Crystal	System	Method	Remark	Result
dried amorphous SiO2, with strained, exposed Si and 1.4 free OH per nm²	C atom (bonded to 3 H and Si; C-Si 1.85 Å) of intact adsorbed SiMe3(NHSiMe3), coverage 0.69 per nm²	r2SCAN+rVV10	one small patch, and a learned potential made the glass; the surface is metastable, as it has a lower form	r(C-H) 1.09 Å; height z (z = 0 at the top heavy atom of the adsorbate-free surface) 0.7 Å
bare NiSi(010), in the setting Pnma, whose b is the shortest axis	C atom (bonded to 3 H and O) of intact adsorbed SiMe3(OMe), coverage 0.89 per nm²	r2SCAN+rVV10	the thin slab distorts; the surface is metastable, as it has a lower form	r(C-H) 1.09 Å; r(C-O) 1.46 Å; height z (z = 0 at the top heavy atom of the adsorbate-free surface) 2.3 Å
bare Si(100), with buckled dimers (p(2×2))	C atom (bonded to H and 2 C, and to Si of the surface) of intact adsorbed CoCp(CO)2, coverage 0.85 per nm²	r2SCAN+rVV10	partly dissociated, with a bond stretched by over 18%	r(C-H) 1.10 Å; bond length d(C-C) 1.53 Å; C(adsorbate)-Si(surface) bond distance 1.91 Å; height z (z = 0 at the top heavy atom of the adsorbate-free surface) 1.6 Å
Ru(0001), with a full layer of H in fcc hollows	C atom (in C9H24NO3Si, which has no bond to the surface; bonded to 3 H and C; one of 3 alike) of reacted (3-aminopropyl)triethoxysilane (turned into C9H24NO3Si (with H from the slab, with no bond to the surface)), coverage 0.63 per nm²	r2SCAN+rVV10	other products may be lower	r(C-H) 1.09 Å; bond length d(C-C) 1.51 Å; height z (z = 0 at the top heavy atom of the adsorbate-free surface) 4.1 Å
(111) surface of iridium with 25% of its fcc hollows occupied by oxygen in a 2×2 superstructure	C atom (in C10H10Co2O4; bonded to H, C and Co, and to Ir of the surface) of reacted dicobalt hexacarbonyl tert-butylacetylene (split into C10H10Co2O4 (on Ir), CO (on Ir and O) and CO2 (with O from the slab, with no bond to the surface)), coverage 0.98 per nm²	r2SCAN+rVV10	other products may be lower	r(C-H) 1.09 Å; bond length d(C-C) 1.39 Å; r(C-Co) 2.05 Å; C(adsorbate)-Ir(surface) bond distance 2.00 Å; height z (z = 0 at the top heavy atom of the adsorbate-free surface) 0.9 Å
F-terminated m-HfO₂(1̄11) (18.3 F nm⁻²)	C atom (bonded to 3 H and N; one of 4 alike) of intact adsorbed SiMe2(NMe2)2, coverage 0.76 per nm²	r2SCAN+rVV10	the surface is metastable, as it has a lower form; a bond of the surface opens	r(C-H) 1.09 Å; r(C-N) 1.49 Å; height z (z = 0 at the top heavy atom of the adsorbate-free surface) 1.9 Å
bare α-Al2O3(0001)	C atom (bonded to H and 3 F) of intact adsorbed CHF3, coverage 0.73 per nm²	r2SCAN+rVV10	-	r(C-H) 1.09 Å; smallest bond length d(C–F) 1.31 Å; maximum C–F bond length 1.46 Å; height z (z = 0 at the top heavy atom of the adsorbate-free surface) 2.5 Å
uncovered (110) face of molybdenum	C atom (bonded to H and 2 C, and to 2 Mo of the surface; one of 2 alike) of intact adsorbed Mo(C6H6)2, coverage 0.89 per nm²	r2SCAN+rVV10	partly dissociated, with a bond stretched by over 18%; at best metastable, as a reacted form is lower	r(C-H) 1.13 Å; d_min(C–C) 1.48 Å; max. C-C bond distance 1.50 Å; closest C–Mo contact distance to the surface 2.14 Å; d_max(C–Mo_surf) 2.52 Å; height z (z = 0 at the top heavy atom of the adsorbate-free surface) 1.9 Å